DFT results

- trigonal Hf₃Ti₃C₂N₄ [P3m1], W incorporated on the Hf sublattice (W_Hf) (site 3 of 3), site fraction 1/12: DFT (PBEsol) mean density of states in a window of roughly ±0.4 eV centred on E_F 0.317 states/eV per atom
- cubic Cs₂RbAlCl₆ [Fm3̄m], neutral native Rb interstitial (Rbᵢ), 30-atom simulation cell: DD-r²SCANH calculated widest band gap in the vicinity of the Fermi level 4.692 eV, calculated HOMO-LUMO energy gap ΔE_HL 2.878 eV, net spin magnetisation per cell 1 Bohr magnetons, max. atomic spin moment m_s 0.475 Bohr magnetons
- tetragonal Ti₅MoZn₄ [P4/mmm], neutral Zn-on-Ti antisite (Zn_Ti) (site 2 of 3), 40 atoms per supercell, pure elements as reference: hybrid DFT (HSE06) (remark: doubtful: it includes the strain energy of another functional's geometry) energy of formation 0.4 eV
- tetragonal Ru₆RhAl₇ [P4/mmm], Ni incorporated on the Ru sublattice (Ni_Ru) (site 3 of 3), 8.33% Ni substitution: r²SCAN+SOC mean density of states in a window of roughly ±0.4 eV centred on E_F 0.578 states/eV per atom